SnSe (tin(II) selenide), two-dimensional crystal | WC | calculated smallest direct gap 2.420 eV
SnGe3HfSiN8 (space group Pm, #6), uniaxial [100] strain of +1.5%, laterally clamped | PBE0@PBE | calculated smallest direct gap 3.384 eV
In2GaAlN4 (space group Pm, #6) | PBE | calculated smallest direct gap 0.698 eV
HfTiAs2Br2, two-dimensional crystal, isotropic in-plane strain of +1% | LAK | calculated smallest direct gap 1.734 eV